Computed values

At the PET-OMat-S (machine-learned potential) level, RuBi2 (space group Pnnm) shows an elastic Debye temperature θ_D of 240.3 K.

According to PET-OMAD-S (machine-learned potential), In5P2Sb3 (space group Imm2) has an elastic Debye temperature θ_D of 213.3 K.

At the PBEsol level, Sr4Ni3P (space group Pmm2) shows an elastic Debye temperature θ_D of 238.6 K.

According to PBEsol, Al2BP2As (space group I-4m2) has an elastic Debye temperature θ_D of 524.1 K.